First-principles data

vdW-DF-C09 gives a (110) slab of Ba4P2O (space group No. 64) (film 6.5 angstroms in thickness) (remark: doubtful: it includes the strain energy of another functional's geometry) a surface energy of 0.76 J/m².